crystal & space group & system & functional & remark & result \\
\hline
(100) Cu2IN surface & C2, No. 5 & 9.4 Å thick film & PBEsol & - & average nearest-neighbor distance 1.983 Å; height difference between the highest and lowest nuclei in the film 8.935 Å; minimum distance between any two atoms 1.786 Å \\
AsIn & - & (110)-oriented film, thickness ~13 Å, P replacing the outermost As atoms & PBE & - & average nearest-neighbor distance 2.622 Å; distance between the outermost atomic planes 11.17 Å; separation between a replacement atom and the closest atom in the rest of the thin film 2.578 Å \\
Ir2NiSi6 & Immm & (100) surface, 3.9 Å film & LDA & - & average nearest-neighbor distance 2.312 Å; height difference between the highest and lowest nuclei in the film 1.971 Å; minimum distance between any two atoms 2.296 Å \\
Hf3S2Se2Te2 & C2/m & sheet, 1 layer & r2SCAN+D3(BJ) & - & average nearest-neighbor distance 2.630 Å; distance between the outermost atomic planes 3.773 Å; unit-cell parameter a 3.772 Å; lattice constant b 19.57 Å \\
(100) Mg3O5Zn2 surface & C2/m, No. 12 & 17.5 Å thick film & PBE & - & average nearest-neighbor distance 2.057 Å; height difference between the highest and lowest nuclei in the film 16.34 Å; minimum distance between any two atoms 1.911 Å \\
Fe2SSe & P4mm, No. 99 & 2D sheet, 4 monolayers & rev-vdW-DF2 & doubtful & average nearest-neighbor distance 2.194 Å; distance between the outermost atomic planes 18.37 Å; mean spacing of neighbouring layers 5.251 Å \\
LiCoAs & P4/nmm & (001) surface, 18.2 Å film & PBEsol & - & average nearest-neighbor distance 2.433 Å; minimum distance between any two atoms 2.316 Å \\
(11-20) C2GeSn3 surface & P3m1, No. 156 & 5.7 Å thick film & PBEsol & - & average nearest-neighbor distance 2.083 Å; height difference between the highest and lowest nuclei in the film 5.018 Å; minimum distance between any two atoms 1.390 Å \\
(10-10) HfN3Zr2 surface & P-3m1, No. 164 & 5.5 Å thick film & PBEsol & - & average nearest-neighbor distance 2.073 Å; height difference between the highest and lowest nuclei in the film 4.226 Å; minimum distance between any two atoms 2.023 Å \\
(110) Ge2N2O surface & Imm2, No. 44 & 8.8 Å thick film & PBE & - & average nearest-neighbor distance 1.797 Å; height difference between the highest and lowest nuclei in the film 7.168 Å; minimum distance between any two atoms 1.749 Å \\
(010) MoP2 surface & Cmc21, No. 36 & 11.2 Å thick film & PBE & - & average nearest-neighbor distance 2.280 Å; height difference between the highest and lowest nuclei in the film 10.12 Å; minimum distance between any two atoms 2.160 Å \\
(110) half-Heusler AsMnNi surface & - & 8.0 Å thick film & PBE & - & average nearest-neighbor distance 2.397 Å; height difference between the highest and lowest nuclei in the film 5.981 Å; minimum distance between any two atoms 2.351 Å \\
HfSSe & P2/m & sheet, 4 layers & PBE+D3(BJ) & - & average nearest-neighbor distance 2.580 Å; distance between the outermost atomic planes 21.13 Å; mean spacing of neighbouring layers 5.959 Å \\
(001) scrutinyite-type O2Sn surface & - & 10.5 Å thick film & r2SCAN & - & average nearest-neighbor distance 2.015 Å; height difference between the highest and lowest nuclei in the film 9.689 Å; minimum distance between any two atoms 1.966 Å \\
(001) alpha-cristobalite-like CO2 surface & - & 4.2 Å thick film & PBE & - & average nearest-neighbor distance 1.297 Å; height difference between the highest and lowest nuclei in the film 4.484 Å; minimum distance between any two atoms 1.184 Å \\
CaSi & - & (001)-oriented film, thickness ~10 Å, Sc replacing the outermost Ca atoms & PBEsol & - & average nearest-neighbor distance 2.677 Å; distance between the outermost atomic planes 7.939 Å; separation between a replacement atom and the closest atom in the rest of the thin film 2.825 Å \\
(100) CeIr2P2 surface & P4/nmm, No. 129 & 6.2 Å thick film & PBEsol & - & average nearest-neighbor distance 2.463 Å; height difference between the highest and lowest nuclei in the film 4.530 Å; minimum distance between any two atoms 2.274 Å \\
Hf4ZrN5 & Immm & (010) surface, 9.1 Å film & PBE & - & average nearest-neighbor distance 2.201 Å; height difference between the highest and lowest nuclei in the film 6.997 Å; minimum distance between any two atoms 2.123 Å \\
(010) orthorhombic GeN2Zn surface & - & 16.0 Å thick film & PBEsol & - & average nearest-neighbor distance 1.878 Å; height difference between the highest and lowest nuclei in the film 14.79 Å; minimum distance between any two atoms 1.760 Å \\
(100) AsCr2Sb surface & Pmn21, No. 31 & 5.5 Å thick film & PBEsol & - & average nearest-neighbor distance 2.498 Å; height difference between the highest and lowest nuclei in the film 4.065 Å; minimum distance between any two atoms 2.430 Å \\
(110) Fe2NiRu surface & P4/mmm, No. 123 & 8.4 Å thick film & PBEsol & - & average nearest-neighbor distance 2.437 Å; height difference between the highest and lowest nuclei in the film 6.841 Å; minimum distance between any two atoms 2.401 Å \\
(110) InTe surface & C2/m, No. 12 & 16.6 Å thick film & PBEsol & - & average nearest-neighbor distance 2.896 Å; height difference between the highest and lowest nuclei in the film 15.92 Å; minimum distance between any two atoms 2.884 Å \\
InSSe2Y & R3m, No. 160 & 2D sheet, 3 monolayers & PBE+D3(BJ) & - & average nearest-neighbor distance 2.702 Å; distance between the outermost atomic planes 24.82 Å; mean spacing of neighbouring layers 9.248 Å \\
Au2CuPt3 & - & (100)-oriented film, ~9 Å thick, indexed on the ordered crystal's axes, outermost Au replaced by Ag & PBE & - & average nearest-neighbor distance 2.690 Å; distance between the outermost atomic planes 7.335 Å; separation between a replacement atom and the closest atom in the rest of the thin film 2.722 Å \\